Simulation summary

| Compound | Symmetry | Case | Theory | Remark | Result |
|---|---|---|---|---|---|
| Ba2Au | I4/mmm, no. 139 | La substitutional on Ba (La_{Ba}), sublattice concentration 1/18 | r2SCAN | - | lattice constant a 4.047 Å; lattice constant c 15.15 Å; mean distance from the doped site to its 9 nearest neighbours 3.590 Å; change in volume per atom -1.413 % |
| YAgSSe | R-3m, no. 166 | - | r2SCAN | - | formation energy -1.48 eV/atom |
| Ru5Pt4 | I4/mmm, no. 139 | - | r2SCAN | - | lattice constant a 8.181 Å; lattice constant c 3.836 Å; density 16.63 g/cm³; mean distance to the nearest neighbour 2.646 Å; shortest distance between two atoms 2.632 Å |
| Sc8As4S3 | C2/m, no. 12 | Zr substitutional on Sc (Zr_{Sc}) (next to 2 As and 3 S), sublattice concentration 1/16 | r2SCAN+rVV10 | - | density of states within about 0.4 eV of the Fermi level 0.400 states/eV per atom |
| Co6GaAl5 | Cmmm, no. 65 | (010)-oriented surface, t_film = 12.0 Å | HSE06 | - | work function 4.76 eV |
| Hg4Zn5CdS6Te4 | Cm, no. 8 | - | r2SCAN | - | density 6.177 g/cm³; mean distance to the nearest neighbour 2.480 Å; lattice constant a 34.66 Å; lattice constant b 4.175 Å; lattice constant c 7.241 Å; β of the conventional cell 93.94 ° |
| BaMg3 | Fm-3m, no. 225 | (110)-oriented surface, t_film = 11.0 Å | LDA | - | density of states within about 0.2 eV of the Fermi level 0.850 states/eV per atom |
| Mg2AuAg | Fm-3m, no. 225 | (110)-oriented surface, t_film = 18.5 Å | r2SCAN | - | surface energy 0.94 J/m2 |
| Rb2PdH6 | Fm-3m, no. 225 | neutral interstitial Rb (Rb_{i}), supercell of 36 atoms | r2SCAN+D3(BJ) | doubtful | net spin moment of the cell 0.000 μB; largest spin moment on one atom 0.000 μB |
| TiRhCoZn | F-43m | - | PBEsol | - | lowest optical phonon at the zone centre (negative if imaginary) 217.1 cm⁻¹ |
| Cs2SnCl2I2 | I4/mmm, no. 139 | (100)-oriented surface, t_film = 8.3 Å | HSE06 | - | surface energy 0.14 J/m2 |
| BiTe2 | C2/m, no. 12 | neutral Bi antisite on the Te site (Bi_{Te}) (site 4 of 4), 36-atom supercell, Te-rich conditions | rVV10 | - | formation energy 0.83 eV |